[HSE06 (partly with r2SCAN force constants) + T-matrix and Boltzmann transport] zinc-blende GeSi, Fe(Si), ordered structure, charge state -2, 4 unpaired electrons, free-carrier scattering neglected (remark: the same calculation in r2SCAN missed its lab check on dopants that give free carriers; leaves out scattering by the defect's spin or reorientation; the real, disordered material conducts heat much less well): threshold defect concentration (lowering the lattice thermal conductivity at 300 K by 10%) = 1.8e+18 cm⁻³, threshold defect concentration (lowering the lattice thermal conductivity at 300 K by 50%) = 3.6e+19 cm⁻³